Calculated properties

r2SCAN gives Sn4BN3 [#221] a lowest zone-centre optic mode frequency (negative when imaginary) of -76.69 cm⁻¹.

r2SCAN predicts that W7Ag [#12] has an E_f of 0.32 eV atom⁻¹.

PBEsol predicts that Sr3Ca3Pt3Ag2Au [#5] (+1.2% equibiaxial strain in (100)) has an atomic volume of 25.8 Å³ per atom.

PET-OMat-S (machine-learned potential) predicts that Ru4GeSi3 [#146] has an E_f of -0.51 eV atom⁻¹.

r2SCAN gives Ni3Cu [#123] an E_f of 0.03 eV atom⁻¹.

PBEsol gives InGa2B2P5 [#160] a lowest zone-centre optic mode frequency (negative when imaginary) of 50.16 cm⁻¹.

PBEsol predicts that Hf2TiRu3Fe3Pb3 [#44] has an atomic volume of 15.6 Å³ per atom.

HSE06 predicts that Cu2SnTe3 [#44] (+2% equibiaxial strain in (010)) has a strain energy Es of 6.690 meV atom⁻¹ and a ⟨σ∥⟩ (tension positive) of 1.800 GPa.

BEEF-vdW gives Zr2RuZn2 [#139] an E_f of -0.31 eV atom⁻¹.

r2SCAN gives Ni2AgSn2 [#156] an E_f of -0.10 eV atom⁻¹.

MS2 gives ScPdGa5 [#123] an E_f of -0.54 eV atom⁻¹.

r2SCAN predicts that MgZnI2 [#194] (with the lattice vectors of MgHgI2) has an orientationally averaged electronic relative permittivity εr,∞ of 3.692, an isotropically averaged refractive index n(λ → ∞) of 1.921 and a birefringence (ne − no) of -0.199.